Calculated properties

r2SCAN run on GaFeTa₂O₈ [Cm] finished: magnetic moment = 0.4 μB/atom
LDA run on MgCdCo2Ni2In2 [P-4m2] finished: magnetic moment = 0.0 μB/atom
r2SCAN run on CuS2O7 [P-1], on the lattice of CdS2O7 finished: magnetic moment = 0.1 μB/atom
HSE06 run on Fe₁₀MnCo [P1̄] finished: magnetic moment = 2.9 μB/atom
HISS run on Fe₇Pd₉ [I4/mmm] (remark: not the ground state) finished: magnetic moment = 0.2 μB/atom
PBEsol run on Fe₆Co [R3̄m], at 1.5 GPa finished: magnetic moment = 2.2 μB/atom
PBEsol run on V₂NbCo₃ [P4/mmm] finished: magnetic moment = 0.4 μB/atom
PBEsol run on Fe₅Pb [P3̄m1], on the lattice of Fe5Ge finished: magnetic moment = 1.7 μB/atom
HSE06 run on DyAgCu₄ [F4̄3m] (remark: doubtful: the run may have ended in a false, metastable or unconverged electronic or spin state) finished: magnetic moment = 0.8 μB/atom [lab value: saturation moment per atom 1.47 μB (AuBe5 type, polycrystal, 4.2 K, extrapolated to infinite field, Faraday magnetization)]
r2SCAN run on Zr2Mn6B [Fm-3m], spins up-up-down (remark: doubtful) finished: magnetic moment = 0.5 μB/atom
PBEsol run on CsNiO₂ [Cmcm], spins ferromagnetic finished: magnetic moment = 0.2 μB/atom
optPBE-vdW run on Ba3FeSn2O9 [P-3m1], +1.6% uniaxial strain along [11-20], other dimensions held finished: magnetic moment = 0.3 μB/atom
LDA run on Pb2RuTaO6 [P4/mmm], at 15 GPa (remark: doubtful: the smearing may have much effect on the result) finished: magnetic moment = 0.0 μB/atom
PBEsol+SOC run on MnAt₂ [C2/m] finished: magnetic moment = 0.0 μB/atom
rev-vdW-DF2 run on VTe2 [P-6m2], spins ferromagnetic finished: magnetic moment = 0.3 μB/atom
PBEsol run on Cr₃Hf₂Ta₃C₈ [P2/m], +1.5% uniaxial strain along [001] (remark: doubtful) finished: magnetic moment = 0.3 μB/atom
r2SCAN+rVV10 run on Cr2OTeCl2 [Pmmn], at 1 GPa finished: magnetic moment = 1.1 μB/atom
HSE06 run on MnRhCoAl [P4̄3m] finished: magnetic moment = 1.3 μB/atom
v2-sregTM run on SmFe2C2 [I4/mmm] finished: magnetic moment = 1.0 μB/atom
PBEsol run on LuVPO [Pmma] finished: magnetic moment = 0.0 μB/atom
HSE06 run on BiIn2FeO6 [R3] (remark: not the ground state) finished: magnetic moment = 0.5 μB/atom
PBEsol run on Sc2V2AsP3O16 [Cm], spins ferromagnetic finished: magnetic moment = 0.2 μB/atom
r2SCAN run on Gd2Ni8SnGe [Immm] finished: magnetic moment = 1.2 μB/atom
BEEF-vdW run on CrRuFe₂ [P4/mmm], +2.4% uniaxial strain along [110], other dimensions held (remark: doubtful) finished: magnetic moment = 0.7 μB/atom
MGGAC run on TiFeIrZn [F4̄3m], spins parallel finished: magnetic moment = 0.3 μB/atom
LDA (VWN) run on Fe₅Ga [P4/mmm], on the lattice of Fe5Si finished: magnetic moment = 1.8 μB/atom
PBEsol+U run on alpha-manganese sulfate, -3.6% biaxial strain in the (001) plane, other dimensions held finished: magnetic moment = 0.8 μB/atom
MS1 run on Ba4TiRu3O12 [R-3m], at 2.5 GPa finished: magnetic moment = 0.2 μB/atom
TPSS run on Sr₃Ru₂O₇ (bilayer strontium ruthenate) [I4/mmm], -2.4% biaxial strain in the (001) plane finished: magnetic moment = 0.3 μB/atom
HSE06 run on AgMnTiS₄ [Imma], +1.5% biaxial strain in the (001) plane finished: magnetic moment = 0.0 μB/atom
PBEsol+SOC run on CsK₂Cr₃Te₆ [C2/m], spins alternating (100) planes finished: magnetic moment = 0.0 μB/atom
LDA run on LaMnPtGe₂ [I4̄m2], -3% biaxial strain in the (001) plane finished: magnetic moment = 0.0 μB/atom